First-principles data

crystal  symmetry  system  functional  result
AlAs2Ga2N  I-4m2, #119  -  DFT (PBE)  formation energy from the elements -0.18 eV/atom
ordered Ge0.4Si0.6  C2/m, #12  under biaxial strain of +2.4% in the (001) plane  DFT (PBEsol)  cell parameter a 20.82 angstrom; b-axis lattice constant 4.008 angstrom; lattice parameter c 5.437 angstrom; calculated density 3.495 g/cm^3; average nearest-neighbor distance 2.399 angstrom; shortest Si–X distance (X in the first shell) 2.369 angstrom
In3Sb  Pmm2, #25  under biaxial strain of -3.6% in the (100) plane  DFT-LDA  distance from indium to the furthest atom in its first coordination sphere 3.382 angstrom; ε_zz (z normal to the (100) plane) 5.569 %
STaTe  P-6m2, #187  -  DFT-LDA  DOS within ~0.2 eV of E_F 1.111 states/eV per atom